When a (100) slab of CoCu2Ni3 [Pmn2_1, #31] (3.7 Å film) is calculated with HSE03, the computed VBM–CBM gap is 0.00 eV.
We ran DFT-r2SCAN on YbBr2 [Pnnm] (remark: doubtful: two programs disagree under PBEsol; 4f levels left out) and found that its computed VBM–CBM gap is 5.39 eV.
When AgAuPd2Zn [Cmcm, #63] is calculated with DFT-HSE06, the computed VBM–CBM gap is 0.00 eV.
We ran rVV10 on Hf3Se8Ta [P2/m, #10] and found that its computed VBM–CBM gap is 0.00 eV.
We ran DFT-PBEsol on FeNi4Pt [P2/m, #10] and found that its computed VBM–CBM gap is 0.00 eV.
We ran GW (G0W0@PBEsol) on Al3GaSb2As2 [Cmm2] and found that its computed VBM–CBM gap is 0.99 eV.
We ran DFT-r2SCAN on a (0001) slab of IrNi2Sc4 [R-3m, #166] (14.4 Å film) and found that its computed VBM–CBM gap is 0.00 eV.
We ran HISS on a (010) slab of CdMgS2 [Pmc2_1, #26] (14.1 Å film) and found that its computed VBM–CBM gap is 3.78 eV.
We ran DFT-HSE06 on H4PdRb2 [P4_2/mnm, #136] and found that its computed VBM–CBM gap is 4.33 eV.
When Ca2MgRh2 [C2/m] is calculated with DFT-HSE06, the computed VBM–CBM gap is 0.00 eV.
When O6ScV3 [R3, #146] is calculated with DFT-r2SCAN, the computed VBM–CBM gap is 0.00 eV.
When the (10-10) surface of ScAg3Zn2 [P63/mmc] (11.6 Å film) is calculated with DFT-HSE06, the computed VBM–CBM gap is 0.00 eV.
We ran DFT (LDA) on a 2D form of S4Se2Sn3 [R3, #146] (1 layer) and found that its computed VBM–CBM gap is 1.07 eV.
When RbSb2TlZn2 [P-3m1, #164] is calculated with DFT (LDA), the computed VBM–CBM gap is 0.41 eV.
When the (010) surface of Cs2TeO2F4 [C2/m] (12.5 Å film) is calculated with HSE12s, the computed VBM–CBM gap is 5.51 eV.
We ran HISS+SOC on a (100) surface slab of IrSi2Y2 (about 13 Å thick (on the ordered crystal's own axes), with Sc for the outermost Y) and found that its computed VBM–CBM gap is 0.00 eV.